First-principles data

alpha-quartz SiO2 in P3221, Mg on Si's site next to S on O's site, charge +2, C1 symmetry, local vibrational mode: the only one, mainly a stretch of O-S, in a phonon gap
functional: RPBE at r2SCAN's lattice
remark: its lab check passed, but had no case like this; may lie within the host's longitudinal optical band
harm. freq.: 846 cm^-1